Compound & Method & Remark & Energy of the doublet relative to the quartet [kJ/mol] \\
\hline
gaseous Ir(OH)4F2 & PW6B95-D3(BJ)//ωB97X-D3(BJ) & strong spin-orbit coupling is left out & 8.6 \\